{"formula": "tetragonal Cs2O8IBr", "sg": "#119", "xc": "hybrid DFT (HSE06)", "energy of mixing from CsO4Br and CsO4I in the I41/amd structure [meV/atom]": 0.984}